First-principles data

## HfVS₄ (space group P6̄m2, #187), no spin
PBE+D3(BJ) results
volume: 18.8 Å³/atom